First-principles data

Formula & Space group & Functional & Result \\
\hline
Co₅RuGa₆ & Cmmm & DFT (r2SCAN) & Co 3d electron count per atom (filled states) 8.0; mean energy of the filled cobalt 3d states measured from the Fermi level -1.76 eV; Ru 4d electron count per atom (filled states) 7.6; mean energy of the filled ruthenium 4d states measured from the Fermi level -2.67 eV; Ga 4s electron count per atom (filled states) 1.0; mean energy of the filled gallium 4s states measured from the Fermi level -7.84 eV \\
SrAu₁₂ & I4/mmm & DFT (r2SCAN) & plasma energy ħω_p 5.19 eV; square root of the mean-square Fermi velocity 9.20 ×10⁵ m/s; ρ0λ product 17.8 ×10⁻¹⁶ Ω m²; lowest plasma frequency ωp 4.68 eV; largest principal plasma frequency 5.42 eV; ρ × λ (best axis) 16.9 ×10⁻¹⁶ Ω m² \\